Relaxed structures from a DFT study of the reaction SH* → S* + H* (decomposition of an adsorbed fragment; the group's H moves to a surface Sb atom that is three or more bonds from its site, and its S atom bonds to a surface Sb atom that is bonded to its site) at two bonded surface atoms (Ga-SH and Sb-H) on otherwise clean GaSb(110)

They can include metastable forms and reference structures, such as a clean host or a free molecule. Learned potentials proposed many of the starting structures, and made any amorphous part.

A slab (Ga30H14SSb30), relaxed in r2SCAN+rVV10 with the first 24 atoms held:
75
Lattice="12.9505 0 0 0 12.2098 0 0 0 25" pbc="T T F"
H 2.158 3.586 6
H 6.475 3.586 6
H 10.792 3.586 6
H 2.158 9.691 6
H 6.475 9.691 6
H 10.792 9.691 6
H 0 0.906 6.123
H 4.317 0.906 6.123
H 8.634 0.906 6.123
H 0 7.011 6.123
H 4.317 7.011 6.123
H 8.634 7.011 6.123
Ga 0 0 7.404
Ga 4.317 0 7.404
Ga 8.634 0 7.404
Sb 2.158 4.579 7.404
Sb 6.475 4.579 7.404
Sb 10.792 4.579 7.404
Ga 0 6.105 7.404
Ga 4.317 6.105 7.404
Ga 8.634 6.105 7.404
Sb 2.158 10.684 7.404
Sb 6.475 10.684 7.404
Sb 10.792 10.684 7.404
Ga 2.16 2.957 9.496
Ga 6.473 2.973 9.52
Ga 10.792 2.968 9.517
Ga 2.167 9.078 9.521
Ga 6.473 9.076 9.519
Ga 10.788 9.076 9.516
Sb -0.001 1.44 9.579
Sb 4.321 1.439 9.581
Sb 8.631 1.45 9.569
Sb 4.319 7.547 9.582
Sb 8.632 7.55 9.577
Sb 0.004 7.56 9.569
Sb 2.167 4.484 11.661
Sb 6.474 4.478 11.708
Sb 10.791 4.483 11.702
Ga -0.001 6.007 11.687
Ga 4.327 6.019 11.72
Ga 8.629 6.012 11.711
Sb 2.164 10.569 11.723
Sb 6.486 10.576 11.713
Sb 10.778 10.587 11.7
Ga -0.001 12.099 11.706
Ga 4.326 12.103 11.711
Ga 8.629 12.131 11.702
Sb 8.626 1.484 13.843
Ga 2.173 2.929 13.804
Sb 12.939 7.598 13.811
Sb 4.353 1.444 13.863
Sb 12.943 1.451 13.851
Ga 10.794 3.006 13.921
Sb 4.331 7.515 13.881
Sb 8.618 7.554 13.868
Ga 6.449 9.101 13.941
Ga 10.764 9.114 13.923
Ga 6.477 3.047 13.956
Ga 2.203 9.086 13.952
Ga 12.771 5.645 15.514
Ga 4.33 11.644 15.549
Ga 0.013 11.652 15.522
Ga 8.633 11.684 15.51
Ga 8.608 5.56 15.57
Sb 2.219 4.608 15.862
Ga 4.564 6.03 16.059
Sb 6.483 4.245 16.323
Sb 10.755 4.238 16.313
Sb 2.16 10.364 16.298
Sb 6.502 10.374 16.294
Sb 10.789 10.385 16.269
H 2.003 3.527 17.164
S 4.31 7.352 17.871
H 5.299 6.751 18.556

A slab (Ga30H14SSb30), relaxed in r2SCAN+rVV10 with the first 24 atoms held:
75
Lattice="12.9505 0 0 0 12.2098 0 0 0 25" pbc="T T F"
H 2.158 3.586 6
H 6.475 3.586 6
H 10.792 3.586 6
H 2.158 9.691 6
H 6.475 9.691 6
H 10.792 9.691 6
H 0 0.906 6.123
H 4.317 0.906 6.123
H 8.634 0.906 6.123
H 0 7.011 6.123
H 4.317 7.011 6.123
H 8.634 7.011 6.123
Ga 0 0 7.404
Ga 4.317 0 7.404
Ga 8.634 0 7.404
Sb 2.158 4.579 7.404
Sb 6.475 4.579 7.404
Sb 10.792 4.579 7.404
Ga 0 6.105 7.404
Ga 4.317 6.105 7.404
Ga 8.634 6.105 7.404
Sb 2.158 10.684 7.404
Sb 6.475 10.684 7.404
Sb 10.792 10.684 7.404
Ga 2.156 2.964 9.511
Ga 6.471 2.962 9.509
Ga 10.794 2.971 9.516
Ga 2.149 9.083 9.528
Ga 6.475 9.075 9.51
Ga 10.807 9.081 9.519
Sb 0 1.438 9.586
Sb 4.31 1.436 9.584
Sb 8.635 1.449 9.566
Sb 0.003 7.541 9.587
Sb 4.313 7.561 9.564
Sb 8.64 7.561 9.571
Sb 2.162 4.511 11.675
Sb 6.489 4.484 11.682
Sb 10.789 4.477 11.7
Ga 4.337 6.014 11.678
Ga 8.643 6.022 11.698
Ga 12.93 6.022 11.736
Sb 6.474 10.588 11.688
Sb 10.794 10.587 11.709
Ga 0.012 12.124 11.738
Ga 4.295 12.095 11.714
Ga 8.637 12.109 11.681
Sb 2.144 10.546 11.753
Sb 8.666 1.439 13.822
Ga 2.237 2.976 13.828
Sb 4.307 7.56 13.808
Sb 4.378 1.447 13.865
Sb 0.006 1.51 13.888
Ga 6.532 2.998 13.88
Ga 10.775 3.048 13.945
Sb 12.894 7.489 13.91
Sb 8.619 7.555 13.856
Ga 6.469 9.107 13.898
Ga 10.801 9.099 13.922
Ga 2.095 9.049 13.994
Ga 8.56 5.528 15.51
Ga 4.312 11.639 15.534
Ga 0.008 11.676 15.533
Ga 8.639 11.656 15.511
Ga 4.659 5.871 15.766
Sb 1.657 4.474 16.044
Ga 12.457 6.078 16.107
Sb 6.492 4.148 16.275
Sb 10.637 4.219 16.305
Sb 2.15 10.374 16.315
Sb 6.48 10.354 16.261
Sb 10.797 10.378 16.274
H 1.545 3.183 17.16
S 3.094 5.93 17.351
H 12.693 6.97 17.357

A slab (Ga30H14SSb30), relaxed in r2SCAN+rVV10 with the first 24 atoms held:
75
Lattice="12.9505 0 0 0 12.2098 0 0 0 25" pbc="T T F"
H 2.158 3.586 6
H 6.475 3.586 6
H 10.792 3.586 6
H 2.158 9.691 6
H 6.475 9.691 6
H 10.792 9.691 6
H 0 0.906 6.123
H 4.317 0.906 6.123
H 8.634 0.906 6.123
H 0 7.011 6.123
H 4.317 7.011 6.123
H 8.634 7.011 6.123
Ga 0 0 7.404
Ga 4.317 0 7.404
Ga 8.634 0 7.404
Sb 2.158 4.579 7.404
Sb 6.475 4.579 7.404
Sb 10.792 4.579 7.404
Ga 0 6.105 7.404
Ga 4.317 6.105 7.404
Ga 8.634 6.105 7.404
Sb 2.158 10.684 7.404
Sb 6.475 10.684 7.404
Sb 10.792 10.684 7.404
Ga 2.157 2.952 9.498
Ga 6.477 2.965 9.514
Ga 10.79 2.978 9.523
Ga 2.146 9.075 9.511
Ga 6.493 9.08 9.523
Ga 10.786 9.085 9.525
Sb 4.324 1.435 9.581
Sb 8.637 1.446 9.581
Sb 12.94 1.439 9.578
Sb 8.64 7.545 9.583
Sb 12.943 7.549 9.583
Sb 4.318 7.571 9.555
Sb 2.143 4.486 11.656
Sb 6.472 4.514 11.675
Sb 10.792 4.474 11.717
Ga 4.304 6.011 11.654
Ga 8.649 6.028 11.733
Ga 12.933 6.02 11.721
Sb 2.153 10.584 11.693
Sb 6.514 10.569 11.728
Sb 10.768 10.569 11.733
Ga 4.336 12.08 11.698
Ga 12.932 12.095 11.699
Ga 8.636 12.155 11.742
Sb 4.318 7.622 13.74
Sb 4.334 1.437 13.833
Sb 12.916 1.431 13.848
Ga 2.152 2.891 13.769
Sb 8.618 1.542 13.891
Ga 6.411 3.089 13.904
Sb 0 7.507 13.882
Sb 8.647 7.482 13.944
Ga 2.102 9.106 13.906
Ga 10.804 9.062 13.95
Ga 10.82 3.062 13.985
Ga 6.513 9.088 13.962
Ga 4.315 11.646 15.517
Ga 12.947 11.637 15.534
Ga 8.627 11.695 15.514
Ga 8.886 5.403 15.569
Ga 4.308 5.986 15.736
Sb 2.158 4.539 15.84
Ga 12.892 6.076 16.098
Sb 2.163 10.35 16.274
Sb 6.482 10.385 16.293
Sb 10.772 10.38 16.281
Sb 6.86 3.944 16.413
Sb 11.045 4.238 16.363
H 2.362 3.548 17.21
S 5.861 6.064 17.265
H 0.171 6.984 17.34

A slab (Ga30H14SSb30), relaxed in r2SCAN+rVV10 with the first 24 atoms held:
75
Lattice="12.9505 0 0 0 12.2098 0 0 0 25" pbc="T T F"
H 2.158 3.586 6
H 6.475 3.586 6
H 10.792 3.586 6
H 2.158 9.691 6
H 6.475 9.691 6
H 10.792 9.691 6
H 0 0.906 6.123
H 4.317 0.906 6.123
H 8.634 0.906 6.123
H 0 7.011 6.123
H 4.317 7.011 6.123
H 8.634 7.011 6.123
Ga 0 0 7.404
Ga 4.317 0 7.404
Ga 8.634 0 7.404
Sb 2.158 4.579 7.404
Sb 6.475 4.579 7.404
Sb 10.792 4.579 7.404
Ga 0 6.105 7.404
Ga 4.317 6.105 7.404
Ga 8.634 6.105 7.404
Sb 2.158 10.684 7.404
Sb 6.475 10.684 7.404
Sb 10.792 10.684 7.404
Sb 8.646 1.47 9.55
Ga 2.159 2.964 9.497
Ga 6.471 2.978 9.525
Ga 10.794 2.992 9.512
Ga 2.157 9.067 9.514
Ga 6.477 9.065 9.509
Ga 10.792 9.055 9.501
Sb 4.318 1.448 9.57
Sb 12.936 1.456 9.565
Sb 0.004 7.542 9.578
Sb 4.318 7.531 9.635
Sb 8.629 7.539 9.582
Sb 6.522 10.633 11.643
Ga 8.695 12.124 11.646
Sb 2.13 4.475 11.674
Sb 6.499 4.455 11.744
Sb 10.794 4.497 11.697
Ga 8.637 6.024 11.737
Ga 12.936 6.036 11.731
Sb 10.783 10.518 11.702
Sb 2.124 10.611 11.67
Ga 4.317 12.092 11.678
Ga 12.897 12.1 11.667
Ga 4.324 5.942 11.791
Sb 4.316 1.411 13.827
Sb 12.879 1.424 13.811
Sb 8.708 1.45 13.779
Ga 2.117 2.86 13.758
Sb 4.3 7.807 13.77
Ga 6.508 2.89 13.9
Ga 10.8 3.076 13.941
Sb 8.592 7.53 13.918
Sb 12.939 7.499 13.906
Ga 2.029 9.187 13.909
Ga 6.54 9.23 13.884
Ga 10.792 9.052 13.957
Ga 4.311 11.641 15.531
Ga 8.669 11.701 15.489
Ga 12.942 11.659 15.518
Ga 8.648 5.506 15.623
Sb 2.024 4.399 15.888
Ga 4.522 5.217 16.091
Ga 12.795 6.03 16.109
S 4.525 7.424 16.173
Sb 10.843 4.261 16.304
Sb 2.137 10.379 16.3
Sb 6.52 10.427 16.277
Sb 10.787 10.375 16.283
Sb 6.7 3.88 16.359
H 1.964 3.174 17.074
H 0.077 6.917 17.365
